Computed values

Rb2TaF2Br4 [No. 12], point defect Cl_Br (site 2 of 2), 1-in-16 replacement / DFT (PBEsol) / ΔE_sub: -0.36 eV
SrLaAg10 [Pmmm], Pd substituting for Ag (site 2 of 5), 1 in 20 / PET-OMAD-S (machine-learned potential) / ΔE_sub: -0.43 eV
CaLa2Pd3 [P4/mmm], Y substituting for La, 1 in 8 / PET-OMAD-S (machine-learned potential) / ΔE_sub: 0.02 eV
Sc2Pd2Ag [No. 127], point defect Fe_Pd, 1-in-12 replacement / PET-OMat-S (machine-learned potential) / ΔE_sub: 1.81 eV
NbSnS3Se [No. 156], point defect N_S (site 6 of 6), 1-in-18 replacement / r2SCAN-L (remark: doubtful: it includes the strain energy of another functional's geometry) / ΔE_sub: 0.84 eV
orthorhombic platinum monosilicide [No. 62], point defect Sn_Pt, 1-in-16 replacement / hybrid DFT (HSE06) / ΔE_sub: 4.61 eV
CaScZn4 [No. 216], point defect Lu_Sc, 1-in-4 replacement / rMS-RPBEl / ΔE_sub: 0.03 eV
AgSe2O5 [No. 2], point defect Cu_Ag, 1-in-4 replacement / r2SCAN+D3(BJ) / ΔE_sub: -1.23 eV
Rh3S8 [No. 148], point defect Br_S (4-fold site), 1-in-24 replacement / DFT (PBEsol) / ΔE_sub: 1.12 eV
Pd2NiTe4 [No. 12], point defect Fe_Pd, 1-in-8 replacement / DFT (r2SCAN) / ΔE_sub: 1.30 eV
Cu2CdSnS3Se [No. 8], point defect Bi_Sn, 1-in-4 replacement / DFT (LDA) (remark: doubtful: it includes the strain energy of another functional's geometry) / ΔE_sub: 1.22 eV
Y2HfN3 [No. 164], point defect Sn_Hf, 1-in-4 replacement / hybrid DFT (HSE06) / ΔE_sub: 6.06 eV
Nb6WZn [No. 139], point defect Ga_Zn, 1-in-4 replacement / r2SCAN+SOC / ΔE_sub: -0.66 eV
Ti3S [No. 63], point defect P_S, 1-in-6 replacement / r2SCAN+D3(BJ)-ATM / ΔE_sub: 0.16 eV
CaMnIn4S8 [R3m], Ti substituting for In (4-fold site), 1 in 8 / DFT (r2SCAN) (remark: not the ground state) / ΔE_sub: -0.96 eV
scheelite-type scandium orthovanadate, point defect Ni_V, 1-in-4 replacement / r2SCAN+rVV10 / ΔE_sub: 9.10 eV
ordered Cs0.5Rb1.5ZnSn [No. 6], point defect Al_Zn, 1-in-8 replacement / hybrid DFT (HSE06) (remark: doubtful: it includes the strain energy of another functional's geometry) / ΔE_sub: 0.64 eV
MnNi2Al4 [R-3m], Cu substituting for Ni, 1 in 8 / DFT (r2SCAN) (remark: doubtful: it includes the strain energy of another functional's geometry) / ΔE_sub: 1.12 eV
orthorhombic LaGaO3 [Pnma], Ti substituting for La, 1 in 8 / DFT (PBEsol) / ΔE_sub: 4.00 eV
Co5Ni2Ga [No. 38], point defect Pb_Ga, 1-in-4 replacement / DFT (PBEsol) / ΔE_sub: 2.62 eV
3R-indium(II) selenide, point defect Au_In (site 2 of 2), 1-in-14 replacement / DFT (LDA) (remark: doubtful: it includes the strain energy of another functional's geometry) / ΔE_sub: 2.13 eV
YRuGa3 [No. 221], point defect Zn_Ga (10-fold site), 1-in-18 replacement / hybrid DFT (HSE06) / ΔE_sub: 0.56 eV
LaRhAgGa2 [Cmme], Li substituting for Ag, 1 in 6 / hybrid DFT (HSE06) (remark: doubtful: it includes the strain energy of another functional's geometry) / ΔE_sub: 0.06 eV
hexagonal pentatitanium trisilicide, point defect Na_Ti (15-fold site), 1-in-20 replacement / DFT (PBEsol) / ΔE_sub: 3.01 eV